Computed values

Formula & System & Method & Remark & Result \\
\hline
additional H atom in a-MoN & avg. across cells & DFT-r2SCAN & not checked against measurements; a learned potential made the glass & zero-point correction to the solution energy at the most stable site (from H2 gas) 0.13 eV \\
additional O atom in a-Ta50Si20N30 & avg. across cells & DFT-r2SCAN & not checked against measurements; the glass itself settled at a site, which makes this unsure; a learned potential made the glass & zero-point correction to the solution energy at the most stable site (from triplet O2 gas) 0.03 eV; zero-point correction to the activation energy of diffusion -0.01 eV \\